DFT results

crystal  system  functional  shortest bond length between an B atom of the adsorbate and an Al atom of the surface [Å]  shortest bond length between an B atom of the adsorbate and an Ni atom of the surface [Å]  shortest bond length between an H atom of the adsorbate and an Ni atom of the surface [Å]  largest-magnitude change in B-H bond length on adsorption (signed) [Å]
BH3 on clean NiAl(110)  associative (non-dissociative) adsorption at 1.08 nm⁻²  r2SCAN+rVV10  2.21  2.13  1.65  0.120